RbVBr6 (F-43m), +4.5% uniaxial strain along [001] / vdW-DF-cx / average volume per atom 31.8 Å³ per atom
Fe2Ni5Pd5 (Pmmm), Pmmm ordered phase, 33% dissimilar pairs / PET-OMat-S (machine-learned potential) / ΔE_f -0.04 eV/atom
AuAl3In2Se8 (P-4) / evGW0@r²SCAN / strong-absorption onset (α = 10 μm⁻¹) 3.241 eV / reflectance (589 nm) 22.75 % / optical constant n at 589 nm 2.812 / extinction coefficient κ (λ = 589 nm) 0.174 / optical constant n at 193 nm 2.602 / extinction coefficient κ (λ = 193 nm) 1.611
stillwellite-type SrBPO5 (P3221) / PBEsol / strong-absorption onset (α = 10 μm⁻¹) 7.387 eV / reflectance (589 nm) 7.366 % / optical constant n at 589 nm 1.745 / extinction coefficient κ (λ = 589 nm) 0.000 / optical constant n at 193 nm 2.025 / extinction coefficient κ (λ = 193 nm) 0.008
CuNbO3 (R-3) / LDA / electron effective mass 2.00 mₑ
TiNiCo6 (P4/mmm), P4/mmm ordered phase, 33% dissimilar pairs / WC (remark: doubtful: it includes the strain energy of another functional's geometry) / relative energy vs. Fm-3m ordering -31.50 meV atom⁻¹
Ac2SeTeCl2 (P-3m1) / SevenNet-l3i5 (machine-learned potential) / elastic constant C11 69.96 GPa / elastic constant C12 80.33 GPa / elastic constant C13 27.57 GPa / elastic constant C33 43.69 GPa / elastic constant C44 17.00 GPa
C28H30O2S2 (P-1) / HSE06+D3 / distance from oxygen to the furthest atom in its first coordination sphere 1.216 Å